Relaxed structures from a DFT study of the reaction O-SnMe(NMe2)2* + H2O → O-SnMe(NMe2)(OH)* + HNMe2 (co-reactant's ligand exchange; following O-H* + SnMe(NMe2)3 → O-SnMe(NMe2)2* + HNMe2; the grafted Sn is bonded to one O and one OH of the surface) on hydroxylated rutile SnO2(110), with 4.7 terminal OH and 4.7 bridging OH per nm²

They can include metastable forms and reference structures, such as a clean host or a free molecule. Learned potentials proposed many of the starting structures, and made any amorphous part.

A slab (C5H40N2O109Sn49), relaxed in r2SCAN+rVV10 with the first 90 atoms held:
205
Lattice="11.7086 0 0 4.0184 10.9974 0 0 0 32.5" pbc="T T F"
H 0.828 0.143 6.004
H 3.453 1.976 6.006
H 6.062 3.806 6
H 8.692 5.643 6.003
H 11.317 7.475 6.007
H 13.927 9.304 6.001
O 2.922 1.295 6.444
O 5.537 3.125 6.444
O 8.164 4.962 6.444
O 10.786 6.794 6.445
O 13.402 8.622 6.445
O 4.319 10.459 6.444
H 6.565 1.755 6.693
H 9.187 3.588 6.692
H 11.807 5.422 6.694
H 2.718 7.256 6.695
H 5.341 9.089 6.694
H 7.963 10.921 6.693
O 7.095 1.01 7.107
O 9.716 2.843 7.107
O 12.337 4.676 7.109
O 3.249 6.51 7.108
O 5.871 8.343 7.108
O 8.492 10.176 7.108
O 9.669 0.12 8.24
O 12.29 1.953 8.241
O 3.202 3.786 8.242
O 5.824 5.619 8.24
O 8.445 7.452 8.241
O 11.066 9.284 8.242
Sn 2.659 1.777 8.392
Sn 5.279 3.61 8.392
Sn 7.901 5.443 8.391
Sn 10.522 7.275 8.392
Sn 13.143 9.109 8.392
Sn 4.056 10.942 8.392
Sn 8.5 1.793 8.464
Sn 11.122 3.626 8.466
Sn 2.034 5.459 8.466
Sn 4.655 7.292 8.465
Sn 7.277 9.125 8.466
Sn 9.898 10.958 8.466
O 4.719 1.633 8.638
O 7.339 3.466 8.635
O 9.961 5.299 8.638
O 12.582 7.132 8.639
O 3.494 8.965 8.635
O 6.116 10.798 8.637
O 7.262 0.776 9.745
O 9.883 2.609 9.745
O 12.504 4.442 9.746
O 3.417 6.274 9.745
O 6.038 8.107 9.745
O 8.659 9.94 9.746
O 11.658 0.071 10.449
O 2.571 1.904 10.45
O 5.192 3.738 10.449
O 7.813 5.571 10.449
O 10.434 7.403 10.45
O 13.055 9.236 10.45
Sn 1.314 0.911 11.747
O 5.114 1.058 11.712
Sn 3.936 2.744 11.747
O 7.735 2.891 11.712
Sn 6.556 4.577 11.747
O 10.356 4.724 11.713
Sn 9.178 6.41 11.747
O 12.977 6.557 11.713
Sn 11.799 8.243 11.747
O 3.89 8.39 11.713
Sn 14.42 10.076 11.748
O 6.511 10.223 11.714
Sn 7.173 0.905 11.802
Sn 9.794 2.737 11.802
Sn 12.415 4.57 11.802
Sn 3.328 6.403 11.802
Sn 5.949 8.236 11.802
Sn 8.57 10.069 11.803
O 9.226 0.759 11.857
O 11.847 2.592 11.857
O 2.76 4.425 11.858
O 5.381 6.258 11.858
O 8.002 8.091 11.858
O 10.623 9.924 11.857
O 2.657 1.782 13.054
O 5.278 3.615 13.054
O 7.899 5.448 13.054
O 10.52 7.281 13.055
O 13.141 9.114 13.055
O 4.054 10.947 13.054
O 7.116 0.973 13.849
O 9.742 2.812 13.846
O 12.362 4.643 13.846
O 3.281 6.472 13.847
O 5.902 8.304 13.848
O 8.525 10.14 13.853
O 9.642 0.165 15.042
O 12.261 2 15.038
O 3.173 3.826 15.05
O 5.798 5.667 15.049
O 8.422 7.496 15.049
Sn 11.695 0.018 15.099
Sn 2.604 1.848 15.097
Sn 8.465 1.844 15.146
Sn 5.228 3.687 15.094
Sn 7.852 5.518 15.1
Sn 13.707 5.51 15.143
Sn 10.472 7.351 15.105
Sn 13.093 9.187 15.109
O 11.039 9.329 15.059
Sn 5.841 0.013 15.17
O 4.665 1.7 15.191
O 7.287 3.533 15.191
Sn 11.087 3.678 15.153
O 9.911 5.365 15.192
O 12.53 7.199 15.201
Sn 4.622 7.348 15.158
O 3.442 9.027 15.179
Sn 7.245 9.177 15.152
O 6.065 10.86 15.187
O 7.221 0.849 16.45
O 9.827 2.688 16.448
O 3.357 6.342 16.444
O 12.447 4.53 16.451
O 5.991 8.195 16.454
O 8.597 10.008 16.47
O 11.618 0.139 17.144
O 5.143 3.82 17.146
O 2.507 1.955 17.152
O 7.773 5.647 17.158
O 10.386 7.478 17.173
O 13.021 9.309 17.174
O 5.073 1.123 18.202
O 3.833 8.443 18.211
O 7.685 2.96 18.275
O 10.297 4.792 18.283
O 12.927 6.612 18.331
Sn 3.905 2.784 18.396
Sn 6.525 4.628 18.43
Sn 9.137 6.469 18.446
Sn 11.778 8.297 18.446
O 6.462 10.272 18.362
Sn 1.266 0.958 18.452
Sn 7.122 0.976 18.505
Sn 9.743 2.804 18.501
Sn 12.359 4.638 18.506
Sn 3.285 6.463 18.49
Sn 5.877 8.315 18.511
Sn 8.528 10.143 18.539
Sn 14.417 10.132 18.462
O 11.817 2.643 18.639
O 5.372 6.299 18.612
O 9.191 0.804 18.663
O 2.727 4.455 18.658
O 7.956 8.136 18.721
O 10.603 9.961 18.663
O 2.725 1.751 19.789
O 5.292 3.575 19.789
O 7.923 5.411 19.805
O 10.547 7.25 19.813
O 13.17 9.095 19.812
O 4.092 10.924 19.768
H 3.329 1.005 20.151
H 5.833 2.822 20.184
H 8.454 4.668 20.211
H 11.056 6.514 20.242
H 13.697 8.422 20.312
O 3.195 6.96 20.429
O 8.364 10.783 20.441
O 6.816 1.449 20.451
O 9.497 3.272 20.465
O 12.042 4.961 20.495
O 5.389 8.526 20.508
H 4.608 7.913 20.619
H 6.182 0.804 20.809
H 11.366 4.328 20.792
H 8.938 2.607 20.893
H 3.068 6.185 21.028
H 7.791 10.282 21.111
H 3.219 4.051 21.442
H 1.81 4.679 21.461
Sn 4.852 10.308 21.686
H 1.305 2.017 21.828
H 11.275 1.679 21.895
O 2.693 4.723 21.889
H 13.638 10.872 22.144
H 6.807 7.864 22.214
C 0.544 1.375 22.266
N 14.975 9.272 22.426
N 6.789 9.958 22.43
H 12.917 9.404 22.789
C 13.81 10.038 22.828
H 4.348 7.538 22.929
C 7.152 8.624 22.91
H 3.054 0.98 22.977
H 8.245 8.549 22.981
H 14.319 7.423 23.182
C 3.471 8.098 23.255
H 0.577 1.455 23.353
C 7.276 10.976 23.356
H 8.363 10.879 23.465
H 6.743 8.412 23.908
H 13.888 10.438 23.852
H 3.603 8.352 24.319
H 6.836 10.892 24.361

A slab (C5H40N2O109Sn49), relaxed in r2SCAN+rVV10 with the first 90 atoms held:
205
Lattice="11.7086 0 0 4.0184 10.9974 0 0 0 32.5" pbc="T T F"
H 0.828 0.143 6.004
H 3.453 1.976 6.006
H 6.062 3.806 6
H 8.692 5.643 6.003
H 11.317 7.475 6.007
H 13.927 9.304 6.001
O 2.922 1.295 6.444
O 5.537 3.125 6.444
O 8.164 4.962 6.444
O 10.786 6.794 6.445
O 13.402 8.622 6.445
O 4.319 10.459 6.444
H 6.565 1.755 6.693
H 9.187 3.588 6.692
H 11.807 5.422 6.694
H 2.718 7.256 6.695
H 5.341 9.089 6.694
H 7.963 10.921 6.693
O 7.095 1.01 7.107
O 9.716 2.843 7.107
O 12.337 4.676 7.109
O 3.249 6.51 7.108
O 5.871 8.343 7.108
O 8.492 10.176 7.108
O 9.669 0.12 8.24
O 12.29 1.953 8.241
O 3.202 3.786 8.242
O 5.824 5.619 8.24
O 8.445 7.452 8.241
O 11.066 9.284 8.242
Sn 2.659 1.777 8.392
Sn 5.279 3.61 8.392
Sn 7.901 5.443 8.391
Sn 10.522 7.275 8.392
Sn 13.143 9.109 8.392
Sn 4.056 10.942 8.392
Sn 8.5 1.793 8.464
Sn 11.122 3.626 8.466
Sn 2.034 5.459 8.466
Sn 4.655 7.292 8.465
Sn 7.277 9.125 8.466
Sn 9.898 10.958 8.466
O 4.719 1.633 8.638
O 7.339 3.466 8.635
O 9.961 5.299 8.638
O 12.582 7.132 8.639
O 3.494 8.965 8.635
O 6.116 10.798 8.637
O 7.262 0.776 9.745
O 9.883 2.609 9.745
O 12.504 4.442 9.746
O 3.417 6.274 9.745
O 6.038 8.107 9.745
O 8.659 9.94 9.746
O 11.658 0.071 10.449
O 2.571 1.904 10.45
O 5.192 3.738 10.449
O 7.813 5.571 10.449
O 10.434 7.403 10.45
O 13.055 9.236 10.45
Sn 1.314 0.911 11.747
O 5.114 1.058 11.712
Sn 3.936 2.744 11.747
O 7.735 2.891 11.712
Sn 6.556 4.577 11.747
O 10.356 4.724 11.713
Sn 9.178 6.41 11.747
O 12.977 6.557 11.713
Sn 11.799 8.243 11.747
O 3.89 8.39 11.713
Sn 14.42 10.076 11.748
O 6.511 10.223 11.714
Sn 7.173 0.905 11.802
Sn 9.794 2.737 11.802
Sn 12.415 4.57 11.802
Sn 3.328 6.403 11.802
Sn 5.949 8.236 11.802
Sn 8.57 10.069 11.803
O 9.226 0.759 11.857
O 11.847 2.592 11.857
O 2.76 4.425 11.858
O 5.381 6.258 11.858
O 8.002 8.091 11.858
O 10.623 9.924 11.857
O 2.657 1.782 13.054
O 5.278 3.615 13.054
O 7.899 5.448 13.054
O 10.52 7.281 13.055
O 13.141 9.114 13.055
O 4.054 10.947 13.054
O 7.117 0.98 13.848
O 9.74 2.816 13.844
O 12.374 4.633 13.846
O 3.286 6.461 13.849
O 5.908 8.294 13.848
O 8.518 10.143 13.849
O 9.642 0.17 15.033
O 11.032 9.33 15.035
Sn 11.69 0.013 15.105
Sn 2.604 1.844 15.098
O 12.258 1.993 15.056
Sn 5.229 3.683 15.092
Sn 11.088 3.68 15.143
O 3.172 3.824 15.06
Sn 7.859 5.52 15.097
O 5.804 5.665 15.062
Sn 10.481 7.356 15.12
O 8.425 7.499 15.067
Sn 7.242 9.177 15.148
Sn 13.092 9.182 15.097
Sn 5.843 0.011 15.16
O 4.664 1.697 15.189
Sn 8.467 1.845 15.151
O 7.29 3.536 15.197
O 9.914 5.371 15.195
Sn 13.711 5.51 15.158
O 12.533 7.19 15.175
Sn 4.62 7.343 15.154
O 3.447 9.024 15.17
O 6.059 10.856 15.186
O 7.209 0.855 16.448
O 9.829 2.703 16.444
O 12.434 4.533 16.449
O 3.365 6.357 16.46
O 5.978 8.199 16.456
O 8.589 10.017 16.461
O 5.141 3.808 17.141
O 13.018 9.286 17.119
O 11.604 0.093 17.165
O 2.515 1.925 17.153
O 7.795 5.654 17.162
O 10.431 7.489 17.197
O 5.068 1.13 18.249
O 7.682 2.961 18.264
O 10.308 4.796 18.309
O 6.461 10.266 18.346
Sn 1.256 0.941 18.437
Sn 3.897 2.778 18.409
Sn 6.534 4.619 18.389
Sn 9.166 6.484 18.444
O 12.957 6.607 18.355
O 3.844 8.409 18.351
Sn 7.131 0.968 18.505
Sn 9.744 2.814 18.497
Sn 12.37 4.636 18.502
Sn 3.292 6.442 18.527
Sn 5.881 8.316 18.504
Sn 11.827 8.329 18.519
Sn 8.525 10.144 18.521
Sn 14.347 10.104 18.47
O 9.195 0.84 18.629
O 2.724 4.425 18.564
O 5.395 6.3 18.646
O 10.572 9.975 18.65
O 11.815 2.633 18.66
O 7.956 8.129 18.722
O 2.672 1.757 19.794
O 5.307 3.595 19.779
O 7.929 5.393 19.818
O 10.548 7.242 19.839
O 13.151 9.167 19.765
O 4.095 10.886 19.764
H 3.239 1.029 20.192
H 5.84 2.846 20.181
H 8.478 4.628 20.187
H 11.076 6.501 20.239
O 6.856 1.459 20.459
O 9.458 3.281 20.464
O 12.169 5.049 20.485
O 8.334 10.711 20.459
O 3.271 6.322 20.559
O 5.564 8.605 20.566
H 2.479 5.806 20.785
H 6.264 0.799 20.852
H 8.881 2.611 20.859
H 11.613 4.369 20.892
H 7.657 10.22 20.95
H 5.699 7.732 21.033
H 5.092 5.838 21.239
H 6.642 5.871 21.15
Sn 4.389 10.08 21.623
O 5.888 6.213 21.662
H 3.43 7.531 21.702
H 13.152 8.788 21.836
H 9.636 0.214 21.902
H 10.896 1.449 22.069
C 10.588 0.45 22.377
H 1.601 1.651 22.54
N 3.38 8.256 22.459
N 6.157 10.613 22.497
C 13.648 8.437 22.74
H 6.997 8.691 22.698
H 13.223 7.475 23.04
C 2.192 0.932 23.11
H 3.228 1.294 23.105
C 6.997 9.659 23.203
H 8.033 10.02 23.218
H 5.113 7.517 23.42
H 10.497 0.404 23.462
H 13.516 9.151 23.552
C 4.086 7.772 23.662
H 3.589 6.878 24.047
H 1.841 0.943 24.155
H 6.691 9.504 24.25
H 4.062 8.545 24.433

A slab (C5H40N2O109Sn49), relaxed in r2SCAN+rVV10 with the first 90 atoms held:
205
Lattice="11.7086 0 0 4.0184 10.9974 0 0 0 32.5" pbc="T T F"
H 0.828 0.143 6.004
H 3.453 1.976 6.006
H 6.062 3.806 6
H 8.692 5.643 6.003
H 11.317 7.475 6.007
H 13.927 9.304 6.001
O 2.922 1.295 6.444
O 5.537 3.125 6.444
O 8.164 4.962 6.444
O 10.786 6.794 6.445
O 13.402 8.622 6.445
O 4.319 10.459 6.444
H 6.565 1.755 6.693
H 9.187 3.588 6.692
H 11.807 5.422 6.694
H 2.718 7.256 6.695
H 5.341 9.089 6.694
H 7.963 10.921 6.693
O 7.095 1.01 7.107
O 9.716 2.843 7.107
O 12.337 4.676 7.109
O 3.249 6.51 7.108
O 5.871 8.343 7.108
O 8.492 10.176 7.108
O 9.669 0.12 8.24
O 12.29 1.953 8.241
O 3.202 3.786 8.242
O 5.824 5.619 8.24
O 8.445 7.452 8.241
O 11.066 9.284 8.242
Sn 2.659 1.777 8.392
Sn 5.279 3.61 8.392
Sn 7.901 5.443 8.391
Sn 10.522 7.275 8.392
Sn 13.143 9.109 8.392
Sn 4.056 10.942 8.392
Sn 8.5 1.793 8.464
Sn 11.122 3.626 8.466
Sn 2.034 5.459 8.466
Sn 4.655 7.292 8.465
Sn 7.277 9.125 8.466
Sn 9.898 10.958 8.466
O 4.719 1.633 8.638
O 7.339 3.466 8.635
O 9.961 5.299 8.638
O 12.582 7.132 8.639
O 3.494 8.965 8.635
O 6.116 10.798 8.637
O 7.262 0.776 9.745
O 9.883 2.609 9.745
O 12.504 4.442 9.746
O 3.417 6.274 9.745
O 6.038 8.107 9.745
O 8.659 9.94 9.746
O 11.658 0.071 10.449
O 2.571 1.904 10.45
O 5.192 3.738 10.449
O 7.813 5.571 10.449
O 10.434 7.403 10.45
O 13.055 9.236 10.45
Sn 1.314 0.911 11.747
O 5.114 1.058 11.712
Sn 3.936 2.744 11.747
O 7.735 2.891 11.712
Sn 6.556 4.577 11.747
O 10.356 4.724 11.713
Sn 9.178 6.41 11.747
O 12.977 6.557 11.713
Sn 11.799 8.243 11.747
O 3.89 8.39 11.713
Sn 14.42 10.076 11.748
O 6.511 10.223 11.714
Sn 7.173 0.905 11.802
Sn 9.794 2.737 11.802
Sn 12.415 4.57 11.802
Sn 3.328 6.403 11.802
Sn 5.949 8.236 11.802
Sn 8.57 10.069 11.803
O 9.226 0.759 11.857
O 11.847 2.592 11.857
O 2.76 4.425 11.858
O 5.381 6.258 11.858
O 8.002 8.091 11.858
O 10.623 9.924 11.857
O 2.657 1.782 13.054
O 5.278 3.615 13.054
O 7.899 5.448 13.054
O 10.52 7.281 13.055
O 13.141 9.114 13.055
O 4.054 10.947 13.054
O 7.126 0.963 13.85
O 9.736 2.815 13.846
O 12.357 4.649 13.847
O 3.273 6.48 13.843
O 5.911 8.299 13.845
O 8.534 10.13 13.852
O 12.258 2.002 15.023
O 3.173 3.836 15.029
Sn 11.704 0.025 15.103
O 9.648 0.167 15.056
Sn 8.463 1.844 15.148
Sn 2.608 1.85 15.099
Sn 5.22 3.679 15.116
Sn 7.845 5.512 15.096
Sn 13.708 5.509 15.147
O 5.791 5.66 15.057
Sn 4.622 7.347 15.138
Sn 10.474 7.349 15.097
O 8.419 7.491 15.061
Sn 13.099 9.186 15.098
O 11.043 9.328 15.064
Sn 5.843 0.011 15.172
O 4.671 1.695 15.174
O 7.279 3.529 15.196
Sn 11.085 3.676 15.154
O 9.905 5.364 15.198
O 12.533 7.199 15.194
O 3.449 9.033 15.186
Sn 7.25 9.18 15.153
O 6.068 10.855 15.169
O 9.818 2.693 16.448
O 3.363 6.362 16.441
O 5.983 8.188 16.443
O 7.212 0.859 16.456
O 12.446 4.53 16.451
O 8.597 10.015 16.475
O 2.523 1.958 17.12
O 11.659 0.149 17.159
O 5.106 3.785 17.185
O 7.745 5.625 17.156
O 10.394 7.47 17.158
O 13.043 9.301 17.157
O 5.072 1.104 18.29
O 7.678 2.956 18.291
O 10.299 4.795 18.278
O 12.925 6.627 18.3
O 3.852 8.448 18.28
Sn 6.496 4.611 18.434
Sn 9.138 6.45 18.401
Sn 11.781 8.301 18.423
Sn 14.419 10.152 18.419
O 6.478 10.255 18.369
Sn 1.313 0.983 18.491
Sn 7.123 0.972 18.514
Sn 3.852 2.75 18.503
Sn 9.737 2.812 18.504
Sn 12.373 4.629 18.508
Sn 3.281 6.473 18.485
Sn 5.898 8.317 18.481
O 11.785 2.651 18.65
O 10.628 9.952 18.623
Sn 8.528 10.147 18.555
O 9.196 0.805 18.659
O 2.731 4.5 18.658
O 5.361 6.31 18.68
O 7.964 8.103 18.679
O 2.63 1.791 19.754
O 5.309 3.581 19.825
O 7.918 5.426 19.808
O 10.56 7.225 19.808
O 13.198 9.08 19.804
O 4.092 10.879 19.768
H 5.838 2.833 20.224
H 8.45 4.674 20.206
H 11.11 6.454 20.168
H 13.714 8.311 20.179
O 6.861 1.396 20.479
O 9.472 3.284 20.47
O 12.071 5.113 20.467
O 3.065 6.951 20.465
O 8.506 10.377 20.546
O 5.549 8.542 20.555
H 6.248 0.728 20.829
H 5.044 7.741 20.789
H 8.895 2.622 20.88
H 11.471 4.457 20.853
H 2.538 6.265 20.897
H 8.537 9.499 20.971
H 2.817 0.185 21.297
H 7.958 7.263 21.314
H 9.429 7.621 21.318
Sn 4.396 10.047 21.669
H 1.345 2.035 21.753
O 8.601 7.8 21.794
H 10.696 1.335 21.914
H 13.578 10.978 21.94
N 2.217 0.148 22.142
C 10.502 0.352 22.341
C 1.898 1.538 22.546
H 2.827 2.086 22.706
H 4.799 6.596 22.686
H 7.365 9.5 22.835
H 6.177 7.694 22.923
N 4.293 8.62 23.143
H 14.24 7.423 23.161
C 7.027 10.468 23.195
C 5.166 7.466 23.255
H 3.883 0.08 23.431
H 10.454 0.402 23.428
H 1.317 1.517 23.469
H 13.99 9.136 23.525
C 14.679 8.302 23.655
H 6.41 10.337 24.084
H 5.224 7.157 24.307
H 3.028 8.082 24.729

A slab (C5H40N2O109Sn49), relaxed in r2SCAN+rVV10 with the first 90 atoms held:
205
Lattice="11.7086 0 0 4.0184 10.9974 0 0 0 32.5" pbc="T T F"
H 0.828 0.143 6.003
H 3.453 1.976 6.006
H 6.062 3.806 6
H 8.692 5.643 6.003
H 11.317 7.475 6.007
H 13.927 9.304 6.001
O 2.922 1.295 6.444
O 5.537 3.125 6.444
O 8.164 4.962 6.444
O 10.786 6.794 6.445
O 13.402 8.622 6.445
O 4.319 10.459 6.444
H 6.565 1.755 6.693
H 9.187 3.588 6.692
H 11.807 5.422 6.694
H 2.718 7.256 6.695
H 5.341 9.089 6.694
H 7.963 10.921 6.693
O 7.095 1.01 7.107
O 9.716 2.843 7.107
O 12.337 4.676 7.109
O 3.249 6.51 7.108
O 5.871 8.343 7.108
O 8.492 10.176 7.108
O 9.669 0.12 8.24
O 12.29 1.953 8.241
O 3.202 3.786 8.242
O 5.824 5.618 8.24
O 8.445 7.452 8.241
O 11.066 9.284 8.242
Sn 2.659 1.777 8.392
Sn 5.279 3.61 8.392
Sn 7.901 5.443 8.391
Sn 10.522 7.275 8.392
Sn 13.143 9.109 8.392
Sn 4.056 10.942 8.392
Sn 8.5 1.793 8.464
Sn 11.122 3.626 8.466
Sn 2.034 5.459 8.466
Sn 4.655 7.292 8.465
Sn 7.277 9.125 8.466
Sn 9.898 10.958 8.466
O 4.719 1.633 8.638
O 7.339 3.466 8.635
O 9.961 5.299 8.638
O 12.582 7.132 8.638
O 3.494 8.965 8.635
O 6.116 10.798 8.637
O 7.262 0.776 9.745
O 9.883 2.609 9.745
O 12.504 4.442 9.746
O 3.417 6.274 9.746
O 6.038 8.107 9.745
O 8.659 9.94 9.746
O 11.658 0.071 10.449
O 5.192 3.738 10.449
O 7.813 5.57 10.449
O 2.571 1.904 10.45
O 10.434 7.403 10.45
O 13.056 9.236 10.45
Sn 1.314 0.911 11.747
O 5.114 1.058 11.712
Sn 3.936 2.744 11.747
O 7.735 2.891 11.712
Sn 6.556 4.577 11.747
O 10.356 4.724 11.713
Sn 9.178 6.41 11.747
O 12.977 6.557 11.713
Sn 11.799 8.243 11.747
O 3.89 8.39 11.713
Sn 14.42 10.076 11.748
O 6.511 10.223 11.714
Sn 7.173 0.904 11.802
Sn 9.794 2.737 11.802
Sn 12.415 4.57 11.802
Sn 3.328 6.403 11.802
Sn 5.949 8.236 11.802
Sn 8.57 10.069 11.802
O 9.226 0.759 11.857
O 11.847 2.592 11.857
O 2.76 4.425 11.858
O 5.381 6.258 11.858
O 8.002 8.091 11.858
O 10.623 9.924 11.857
O 2.657 1.782 13.054
O 5.278 3.615 13.054
O 7.899 5.448 13.054
O 10.52 7.28 13.054
O 13.141 9.114 13.054
O 4.054 10.947 13.054
O 7.117 0.972 13.85
O 9.744 2.808 13.845
O 12.366 4.639 13.844
O 3.284 6.47 13.847
O 5.903 8.301 13.848
O 8.525 10.14 13.852
O 12.263 2 15.04
O 3.174 3.824 15.049
Sn 11.696 0.017 15.092
O 9.64 0.162 15.05
Sn 2.607 1.846 15.095
Sn 8.464 1.843 15.148
Sn 5.229 3.685 15.094
Sn 7.855 5.518 15.098
Sn 13.709 5.508 15.144
O 5.8 5.666 15.053
Sn 10.476 7.352 15.113
O 8.425 7.497 15.056
Sn 13.09 9.182 15.108
O 11.036 9.328 15.053
Sn 5.84 0.01 15.17
O 4.666 1.698 15.19
O 7.288 3.532 15.186
Sn 11.088 3.679 15.15
O 9.915 5.367 15.186
O 12.531 7.195 15.193
Sn 4.622 7.346 15.162
O 3.44 9.026 15.179
Sn 7.246 9.178 15.152
O 6.066 10.86 15.18
O 9.825 2.695 16.442
O 3.352 6.34 16.445
O 7.213 0.849 16.452
O 12.443 4.536 16.451
O 5.988 8.207 16.451
O 8.593 10.015 16.476
O 11.628 0.135 17.132
O 5.149 3.803 17.145
O 2.522 1.94 17.153
O 7.793 5.638 17.152
O 10.406 7.481 17.188
O 13.005 9.295 17.171
O 5.073 1.114 18.246
O 3.825 8.431 18.205
O 7.682 2.956 18.275
O 10.303 4.795 18.286
Sn 1.268 0.96 18.442
Sn 3.908 2.78 18.402
Sn 6.533 4.628 18.418
Sn 9.144 6.473 18.444
O 12.938 6.611 18.365
Sn 14.409 10.129 18.425
O 6.458 10.269 18.375
Sn 7.131 0.967 18.508
Sn 9.743 2.81 18.493
Sn 12.362 4.637 18.51
Sn 3.291 6.453 18.497
Sn 5.868 8.312 18.508
Sn 11.795 8.296 18.492
Sn 8.524 10.135 18.549
O 9.199 0.817 18.626
O 11.818 2.641 18.632
O 2.723 4.439 18.635
O 5.393 6.298 18.557
O 7.951 8.133 18.724
O 10.595 9.956 18.683
O 4.08 10.93 19.737
O 2.712 1.754 19.801
O 5.298 3.58 19.785
O 7.927 5.413 19.799
O 10.549 7.244 19.834
O 13.185 9.168 19.787
H 3.295 1.005 20.171
H 5.837 2.837 20.188
H 8.458 4.67 20.205
H 11.057 6.501 20.253
O 6.86 1.442 20.461
O 9.49 3.264 20.461
O 12.034 4.948 20.501
O 3.351 6.764 20.456
O 5.321 8.494 20.497
O 8.323 10.737 20.472
H 4.611 7.785 20.601
H 13.704 8.956 20.664
H 6.252 0.791 20.846
H 11.353 4.316 20.787
H 8.903 2.611 20.869
H 3.223 5.948 20.993
H 7.732 10.216 21.077
H 3.08 3.792 21.467
H 1.781 4.615 21.475
Sn 4.67 10.247 21.642
H 9.382 0.067 21.826
H 11.139 1.651 21.909
H 1.178 1.921 21.893
O 2.669 4.552 21.893
N 14.54 9.299 22.068
C 12.091 1.299 22.302
H 6.557 7.79 22.288
N 6.555 9.887 22.49
C 13.543 10.265 22.555
H 3.743 7.506 22.728
H 12.58 9.755 22.671
H 2.838 0.908 23.036
H 13.712 7.575 22.961
C 14.632 8.168 23
H 8.014 8.47 23.018
C 6.92 8.555 22.969
H 12.103 1.37 23.389
C 7.054 10.902 23.41
H 13.808 10.709 23.524
H 8.141 10.795 23.508
H 6.533 8.354 23.978
H 14.776 8.5 24.037
H 6.626 10.821 24.421
